Simulation summary

HSE06 gives a neutral vacant selenium site (site 1 of 4) in W₃SnS₄Se₄ in Pm, monoclinic (24-atom cell) a N(E) within ~0.4 eV of EF of 0.118 states/eV per atom.
MS-B86bl predicts that Ni3C in R-3c has a N(E) within ~0.4 eV of EF of 0.610 states/eV per atom.
r²SCAN+D3(BJ)-ATM predicts that W substituting for Ti (site 2 of 3) in HfTi3N4 in C2/m (1 in 18) has a N(E) within ~0.4 eV of EF of 0.388 states/eV per atom.
r²SCAN+SOC predicts that silver incorporated on the copper sublattice (site 1 of 3) in PdCu₅ in Cmmm, orthorhombic (1 in 30) has a N(E) within ~0.4 eV of EF of 0.295 states/eV per atom.
HSE06 predicts that MgLaSn in P4/nmm, tetragonal has a N(E) within ~0.4 eV of EF of 0.599 states/eV per atom.
HSE06 gives ZrS in P4/nmm, tetragonal a N(E) within ~0.4 eV of EF of 0.495 states/eV per atom.
HSE06 predicts that a neutral vacant niobium site (site 1 of 3) in Ta₂Nb₅ in I4/mmm, tetragonal (35-atom cell) has a N(E) within ~0.4 eV of EF of 1.127 states/eV per atom.
HSE06 predicts that Sr₂Au₃CuGa₄ in C222, orthorhombic has a N(E) within ~0.4 eV of EF of 0.394 states/eV per atom.
MS1 gives a neutral silicon self-interstitial in Mg₂LaSi₂ in P4/mmm, tetragonal (40-atom cell) a N(E) within ~0.4 eV of EF of 0.312 states/eV per atom.
PBEsol gives a neutral vacant lanthanum site in LaY₃Te₄ in Cmmm, orthorhombic (32-atom cell) a N(E) within ~0.4 eV of EF of 0.552 states/eV per atom.
PBEsol predicts that Co₃Ni₅ in P2/m, monoclinic has a N(E) within ~0.4 eV of EF of 1.171 states/eV per atom, a DOS spin polarization near EF of -66.20 % and a highest spin moment of any atom of 1.707 Bohr magnetons.
LDA predicts that MgPt₇ in Fm-3m, cubic has a N(E) within ~0.4 eV of EF of 1.034 states/eV per atom.
rVV10 gives TaHf₂S₄Te₂ in Cm, monoclinic a N(E) within ~0.4 eV of EF of 0.559 states/eV per atom.
r2SCAN gives Ti₃Ni₄Zn in C2/m, monoclinic a N(E) within ~0.4 eV of EF of 0.881 states/eV per atom.
HSE06 predicts that VRuPtNi in Pmmm, orthorhombic has a N(E) within ~0.4 eV of EF of 0.658 states/eV per atom.
r2SCAN predicts that Ba₄Cu₂Au in C2/m, monoclinic has a N(E) within ~0.4 eV of EF of 0.763 states/eV per atom, a G_VRH of 9.39 GPa, a Young's modulus (Voigt–Reuss–Hill average) of 24.09 GPa, a polycrystalline Poisson's ratio ν (Hill average) of 0.283, a polycrystalline longitudinal sound velocity of 2.416 km s⁻¹ and an isotropic aggregate VS of 1.329 km s⁻¹.
HSE06 gives Zr3Ir2RhIn3 in P-62m (remark: doubtful: the average over energy may be far from the value at the Fermi level itself, and can even change the other way) a N(E) within ~0.4 eV of EF of 0.248 states/eV per atom.
r2SCAN predicts that NbW5Mo2 in C2/m has a N(E) within ~0.4 eV of EF of 0.438 states/eV per atom.
PBEsol predicts that indium incorporated on the tin sublattice (next to 3 Pd and 3 Rh) in La₂Rh₃PdSn₂ in P3m1, trigonal (1 in 8) has a N(E) within ~0.4 eV of EF of 0.604 states/eV per atom.
HSEsol gives platinum incorporated on the gold sublattice in δ-AuSn in P6₃/mmc, hexagonal (1 in 16) a N(E) within ~0.4 eV of EF of 0.292 states/eV per atom.
HSE12s gives ZrRhSn in P-62c, hexagonal a N(E) within ~0.4 eV of EF of 0.285 states/eV per atom.
LDA predicts that germanium incorporated on the scandium sublattice in B1 ScS (1 in 16) has a N(E) within ~0.4 eV of EF of 0.509 states/eV per atom.
r2SCAN gives a neutral V interstitial in Rb2VCl5Br in I4mm (36-atom cell) (remark: doubtful: the run may have ended in a false, metastable or unconverged electronic or spin state) a N(E) within ~0.4 eV of EF of 0.369 states/eV per atom and a highest spin moment of any atom of 2.151 Bohr magnetons.
LDA predicts that B2 MnPd in Pm-3m has a N(E) within ~0.4 eV of EF of 0.737 states/eV per atom and a highest spin moment of any atom of 3.594 Bohr magnetons. Measurements on MnPd (CuAuI type, P4/mmm) find an ordered moment of 4.4 μB (for Mn, 298 K, neutron diffraction).
r²SCAN+SOC predicts that gold incorporated on the indium sublattice in Nb₃In in Pm-3n, cubic (6.25% Au) has a N(E) within ~0.4 eV of EF of 1.193 states/eV per atom.
optB88-vdW predicts that C49 TiSi₂ has a N(E) within ~0.4 eV of EF of 0.292 states/eV per atom.
HSE06 gives NbNi₂Si₂ in I4/mmm, tetragonal a N(E) within ~0.4 eV of EF of 0.330 states/eV per atom.
LDA gives Ru substituting for V in ZnV2O4 in I41/amd (1 in 8) a N(E) within ~0.4 eV of EF of 0.640 states/eV per atom, a DOS spin polarization near EF of 8.23 %, a net spin magnetic moment per cell of 1.383 Bohr magnetons and a highest spin moment of any atom of 1.616 Bohr magnetons.
WC predicts that tungsten incorporated on the hafnium sublattice (site 1 of 2) in MgHf₄Se₈ in R-3m, rhombohedral (1 in 8) has a N(E) within ~0.4 eV of EF of 0.364 states/eV per atom.
LDA gives gold incorporated on the palladium sublattice (site 3 of 5) in cabriite (Pd₂CuSn) (12.5% Au) a N(E) within ~0.4 eV of EF of 0.447 states/eV per atom.
HSE06 predicts that MnPd₆Bi in P4/mmm, tetragonal has a N(E) within ~0.4 eV of EF of 0.419 states/eV per atom, a DOS spin polarization near EF of -8.57 % and a highest spin moment of any atom of 4.499 Bohr magnetons.
r²SCAN+rVV10 gives neutral antisite hafnium on the zirconium sublattice (site 2 of 2) in HfZr₂TaSe₈ in P2/m, monoclinic (24-atom cell) a N(E) within ~0.4 eV of EF of 0.297 states/eV per atom.